DFT (r2SCAN) predicts that BaInTeO6 in No. 149 has an abs(m_spin) on O (SOC) of 0.16 Bohr magnetons and a total spin moment (SOC included) of 1.00 μB per formula unit.
DFT (r2SCAN) gives TmAgSe2 in No. 19 a bulk modulus B_0 of 60 GPa.
DFT (r2SCAN) gives Ca2Au7Al3 in No. 10 an elastic constant C46 of -0.3 GPa.
r2SCAN+rVV10 gives C8H24FeGe4N2S10 in No. 82 a 4s orbital population per Ge atom (occupied states) of 1.2, a barycentre of the filled part of the Ge 4s band referenced to the valence band edge E_v of -11.22 eV, a 4p orbital population per Ge atom (occupied states) of 1.5, a barycentre of the filled part of the Ge 4p band referenced to the valence band edge E_v of -4.97 eV, a 2p orbital population per C atom (occupied states) of 3.0 and a barycentre of the filled part of the C 2p band referenced to the valence band edge E_v of -7.09 eV.
DFT (r2SCAN) gives TiN in No. 160 a hyperbolic bandwidth of 0.00 eV and a mean imaginary part of the interband dielectric function from 800 to 2500 nm of 39.
DFT (r2SCAN) predicts that La9Co2In3 in No. 164 has a DOS at the Fermi level of 0.84 per eV per atom.
r2SCAN+rVV10 predicts that KSr2AcTe4 in No. 10 has a minimum strontium–tellurium bond distance d_min of 3.30 Å, a minimum actinium–tellurium bond distance d_min of 3.32 Å and a minimum potassium–tellurium bond distance d_min of 3.39 Å.
DFT (r2SCAN) gives Rb2AgCdF6 in No. 139 a V/N of 17.2 Å³/atom.